First-principles data

We ran PET-MAD corrected by r2SCAN, by classical dynamics on rhombohedral YCu3S3 (R-3) (element: Cu, temperature: 600, vacancies: 4) and found that its log10 of Cu's tracer diffusion coefficient (or its upper limit) at 600 K with 4% of its sites empty, in dynamics under a potential corrected by DFT is -6.84 cm²/s and its log10 of Cu's ionic conductivity (or its upper limit) at 600 K with 4% of its sites empty, in dynamics under a potential corrected by DFT is -1.79 S/cm. When rhombohedral Cu3Zr2N2S3 (R3m) (element: Cu, temperature: 600, vacancies: 4) is calculated with PET-MAD corrected by r2SCAN, by classical dynamics, the log10 of Cu's tracer diffusion coefficient (or its upper limit) at 600 K with 4% of its sites empty, in dynamics under a potential corrected by DFT is -7.00 cm²/s.